| crystal | symmetry | system | theory | remark | result | experiment |
|---|---|---|---|---|---|---|
| CuAl2S3I | Cm, No. 8 | uniaxial [100] strain of +4.5% | HSE03 | - | calculated minimum direct band gap 2.554 eV | - |
| Ta2Pd2AlIn | P-4m2 | - | r2SCAN | - | Voigt–Reuss–Hill shear modulus 69.97 GPa; polycrystalline Young's modulus (Hill) 183.3 GPa; elastic modulus C11 262.1 GPa; elastic modulus C12 95.52 GPa; elastic modulus C13 123.7 GPa | - |
| NiAuPd3In | P-6m2, No. 187 | - | PBEsol | doubtful: the average over energy may be far from the value at the Fermi level itself, and can even change the other way | DOS near EF (about ±0.2 eV) 0.492 states/eV per atom | - |
| V3NP | I4/mcm, No. 140 | in the Cr3NP lattice | PBEsol+DMFT | - | calculated band gap Eg 0.00 eV | unstrained V3NP (filled Re3B type, Cmcm): band gap = 0 eV (a metal, no gap) |
| tetracyanoethylene (C6N4) | P2_1/c, No. 14 | - | HSE06+BSE | - | Eb^exc of the direct-exciton ground state 0.959 eV; spectral position of the lowest-energy bright exciton 2.456 eV | - |
| MgCoNi3O8 | R-3m, No. 166 | (11-20) biaxial strain, ε = -1.5% | HSE06 | - | DOS near EF (about ±0.4 eV) 0.369 states/eV per atom; energy relative to the unstrained structure 3.396 meV atom⁻¹; average in-plane normal stress (+ tensile, − compressive) -3.707 GPa | - |
| tetragonal beta-bismuth oxide | - | - | mBJ | - | calculated minimum direct band gap 2.538 eV | band gap = 2.58 eV (β, tetragonal) |
| EuSrTi2O6 | I-42m | at 4 GPa | PBEsol | - | magnetic moment 0.68 μ_B/atom | - |
| MgBe3Se4 | P-43m, No. 215 | (001) biaxial strain, ε = +3% | r2SCAN | - | me* 0.44 m₀ | - |
| Zr2TiRh3 | Immm, No. 71 | uniaxial [001] strain of +1.5% | PET-OMat-S (machine-learned potential) | - | cell volume per atom 17.4 A^3/atom | - |
| CoNi3Cu2 | P3m1, No. 156 | - | PET-OMat-S (machine-learned potential) | - | minimum optical phonon frequency ω_min at the Γ point (imaginary modes negative) 67.83 cm⁻¹ | - |
| ScAgIn2 | P4/mmm, No. 123 | 33% unlike-species pairs, P4/mmm ordering | PBEsol | doubtful: the cells may differ in a second way, such as a distortion that only some of them made, so their differences needn't come from the stated change | configurational energy (Fm-3m ordering taken as zero) -25.94 meV atom⁻¹ | - |